DFT results

Calculations on NbTiBiO6 (Pna2_1) with hybrid DFT (HSE06) (remark: with spin-orbit coupling) yield a decomposition energy (negative if stable) of 32 meV/atom. With DFT (r2SCAN), we obtain for Au16Y15Sb (Fm-3m) (remark: with spin-orbit coupling) a decomposition energy (negative if stable) of 92 meV/atom. Calculations on NbTi7Pb8O24 (Pm-3m) with hybrid DFT (HSE06) (remark: with spin-orbit coupling) yield a decomposition energy (negative if stable) of 82 meV/atom. Calculations on Ca16Bi31AsO64 (Cm) with r²SCAN+rVV10 (remark: with spin-orbit coupling) yield a decomposition energy (negative if stable) of 47 meV/atom. With r²SCAN+rVV10, we obtain for L12 AgPt3 (remark: with spin-orbit coupling) a decomposition energy (negative if stable) of 59 meV/atom. With r²SCAN+rVV10, we obtain for LaC2IO6 (C2/c) a decomposition energy (negative if stable) of 101 meV/atom and an E_coh of 5.68 eV per atom. With optB86b-vdW, we obtain for BiOS (Cmce) (remark: with spin-orbit coupling) a decomposition energy (negative if stable) of 75 meV/atom. Calculations on TcBi17Y6O36 (P1) with DFT (r2SCAN) (remark: with spin-orbit coupling) yield a decomposition energy (negative if stable) of 109 meV/atom. With DFT (r2SCAN), we obtain for La5CuBi3 (P63/mcm) (remark: with spin-orbit coupling) a decomposition energy (negative if stable) of 43 meV/atom. Calculations on FeCu2Na3O6 (C2/m) with r²SCAN+U yield a decomposition energy (negative if stable) of 31 meV/atom. Calculations on hP12-WB2 (P6_3/mmc) with DFT (r2SCAN) (remark: with spin-orbit coupling) yield a decomposition energy (negative if stable) of 46 meV/atom. Calculations on Ge5Te4Se (I4/mmm) with r²SCAN+rVV10 (remark: with spin-orbit coupling) yield a decomposition energy (negative if stable) of 72 meV/atom. With r²SCAN+rVV10, we obtain for DyPoBr (Pmmn) (remark: with spin-orbit coupling) a decomposition energy (negative if stable) of 32 meV/atom. With DFT (r2SCAN), we obtain for In5Ni2Sc4 (Pbam) a decomposition energy (negative if stable) of 27 meV/atom. Calculations on Ir2CeB (I4_1/amd) with DFT (r2SCAN) (remark: with spin-orbit coupling) yield a decomposition energy (negative if stable) of 45 meV/atom. Calculations on Sn2PbIn3IrNi5 (Pmm2) with DFT (r2SCAN) (remark: with spin-orbit coupling) yield a decomposition energy (negative if stable) of 56 meV/atom. With DFT (r2SCAN), we obtain for Zr16Bi15SbO56 (R-3m) (remark: with spin-orbit coupling) a decomposition energy (negative if stable) of 98 meV/atom. Calculations on Hf3Mg (Pm-3m) with DFT (r2SCAN) (remark: with spin-orbit coupling) yield a decomposition energy (negative if stable) of 111 meV/atom. Calculations on BiSn2Ga (R3m) with r²SCAN+rVV10 (remark: with spin-orbit coupling) yield a decomposition energy (negative if stable) of 32 meV/atom. With DFT (r2SCAN), we obtain for Zn5Ir3 (Cmmm) (remark: with spin-orbit coupling) a decomposition energy (negative if stable) of 52 meV/atom. Calculations on Bi5VTi10 (I422) with DFT (r2SCAN) (remark: with spin-orbit coupling) yield a decomposition energy (negative if stable) of 55 meV/atom. With r²SCANh, we obtain for Zn16AgTl15Li16S32 (P1) (remark: with spin-orbit coupling) a decomposition energy (negative if stable) of 57 meV/atom. Calculations on Au2SrSiSe4 (C222_1) with r²SCAN+rVV10 (remark: with spin-orbit coupling) yield a decomposition energy (negative if stable) of 47 meV/atom. With DFT (r2SCAN), we obtain for PbAuPd (Cmcm) (remark: with spin-orbit coupling) a decomposition energy (negative if stable) of 47 meV/atom. Calculations on WTi15Pb16O48 (Fm-3m) with r²SCANh (remark: with spin-orbit coupling) yield a decomposition energy (negative if stable) of 55 meV/atom. With DFT (r2SCAN), we obtain for Rb2NaAu2 (Immm) (remark: with spin-orbit coupling) a decomposition energy (negative if stable) of 52 meV/atom. With r²SCAN+rVV10, we obtain for OsZrP (P-62m) (remark: with spin-orbit coupling) a decomposition energy (negative if stable) of 37 meV/atom. With r²SCAN+rVV10, we obtain for TlRbSe3 (Cmc2_1) (remark: with spin-orbit coupling) a decomposition energy (negative if stable) of 61 meV/atom. Calculations on Au6Cu7 (R-3m) with DFT (r2SCAN) (remark: with spin-orbit coupling) yield a decomposition energy (negative if stable) of 63 meV/atom. Calculations on BaInBi (P3m1) with r²SCAN+rVV10 (remark: with spin-orbit coupling) yield a decomposition energy (negative if stable) of 61 meV/atom. Calculations on AlW2B2 (Cmmm) with DFT (r2SCAN) (remark: with spin-orbit coupling) yield a decomposition energy (negative if stable) of 51 meV/atom. Calculations on IrScAs (Pnma) with DFT (r2SCAN) (remark: with spin-orbit coupling) yield a decomposition energy (negative if stable) of 47 meV/atom.